PET-OMat-S (machine-learned potential) gives hexagonal Ta7NbN8 in P-6m2, No. 187 a K_0 of 348 GPa.
PBEsol predicts that a bismuth-for-tin substitution (BiSn) in tetragonal AgGaSnS4 in I-4, No. 82 (1 in every 5 substituted) has a cell spin magnetic moment of 0.972 μ_B and a maximum spin magnetic moment on a single atom of 0.131 μ_B.
SevenNet-0+D3(BJ) (machine-learned potential) predicts that Zn3Cd2S4Se in P1 has a Voigt–Reuss–Hill shear modulus of 20.66 GPa, an aggregate Young's modulus Y (VRH) of 56.13 GPa, a Γ-point frequency of the computational cell's topmost phonon branch of 287.9 cm⁻¹, a mixing energy relative to Cd5S4Se and Zn5S4Se in the I-4 structure of 7.347 meV atom⁻¹, a Poisson's ratio (Voigt–Reuss–Hill average) of 0.358 and a polycrystalline longitudinal sound velocity of 4.463 km/s.
r2SCAN predicts that orthorhombic Sc4HfTiO10 in Amm2, No. 38 (remark: doubtful) has a m_e* of 3.52 m₀.
r2SCAN predicts that AgAsO2 in C2 has a K_0 of 49 GPa.
r2SCAN gives the tetragonal Pb3SnS2Se2(110) surface in P4/mmm, No. 123 (t_film = 8.9 Å) a theoretical band gap E_g of 0.80 eV.
BEEF-vdW gives the (100) surface of ScMnGe in P4/nmm (9.5 Å film) a magnetic moment of 0.70 μB per atom.
LDA gives the tetragonal TaNbWMo(110) surface in P4mm, No. 99 (t_film = 9.0 Å) a D(E) averaged from about 0.2 eV below to about 0.2 eV above E_F of 0.912 states/eV per atom.
PBEsol gives Ga substituting for Al in HfTi3Al2 in P-3m1 (1 in 12) a D(E) averaged from about 0.4 eV below to about 0.4 eV above E_F of 0.998 states/eV per atom.
PET-OMat-S (machine-learned potential) predicts that monoclinic Sr3Au2Sn2 in C2/m, No. 12 (remark: without LO-TO splitting) has a highest optical phonon frequency at Γ of 145 cm⁻¹.
r2SCAN gives the tetragonal Ta7Mo(100) surface in I4/mmm, No. 139 (t_film = 11.5 Å) a mean nearest-neighbour distance of 2.759 Å, an extent of the slab's atomic coordinates along the surface normal of 9.249 Å and a shortest interatomic distance of 2.712 Å.
r2SCAN gives the orthorhombic SnPtO4(010) surface in Cmmm, No. 65 (t_film = 9.9 Å) a surface energy per unit area of 1.32 J/m².
r2SCAN+rVV10+SOC predicts that Nb substituting for Ti in δ′-Ti2N in I41/amd (1 in 20) has a D(E) averaged from about 0.4 eV below to about 0.4 eV above E_F of 0.465 states/eV per atom.
r2SCAN predicts that the monoclinic MgAuBiTe3(110) surface in P2_1/m, No. 11 (t_film = 7.8 Å) has a valence band maximum below the vacuum level of 5.23 eV.
HSE06 gives a rhenium-for-gallium substitution (ReGa) in hexagonal InGaO3 in P6_3/mmc, No. 194 (with 25% rhenium) (remark: doubtful: the moment doesn't fit the electron count, so bands are partly filled on this k-mesh) a cell spin magnetic moment of 0.625 μ_B and a maximum spin magnetic moment on a single atom of 0.460 μ_B.
HSE06 gives neutral antisite aluminum on the silver sublattice (AlAg) in rhombohedral Au4AgZn2Al in R-3m, No. 166 (supercell size: 32 atoms) a D(E) averaged from about 0.4 eV below to about 0.4 eV above E_F of 0.215 states/eV per atom.